Simulation summary

The reaction O-H* + Hf(NO3)4 → O-Hf(NO3)3* + HNO3 at a full inhibitor layer of acetic acid (bound by AcOH + OH* → C2H3O2* + H2O; 3.4 per nm²), less one molecule per cell, on a-SiO$_{2}$ (4.1 OH/nm²) (lateral cell area 1.45 nm², under 10 Pa of gas) was studied in transition-state theory on rev-vdW-DF2//r2SCAN+rVV10 (remark: not checked against measurements; one patch of a glass that a learned potential made; the slab has a lower form; with estimated vibrations), where its Arrhenius activation energy of the reaction from the adsorbed state (250 °C) equals 0.80 eV, its log10 of the rate constant of the reaction from the adsorbed state in s⁻¹ (250 °C) equals 5.4, its log10 of the reverse rate constant in s⁻¹ (250 °C) equals 12.9 and its log10 of the reaction probability per collision (250 °C) equals -3.1.